Computed values

| Crystal | Method | Ground-state charge for electron chemical potential at midgap [e] | q_max (stable charge states) [e] | Most negative stable charge state [e] |
|---|---|---|---|---|
| freestanding 2H-phase WSe2 monolayer with one Se atom replaced by P under 2% in-plane biaxial tension | dielectric-dependent range-separated hybrid r2SCAN | -1 | 0.00 | -1 |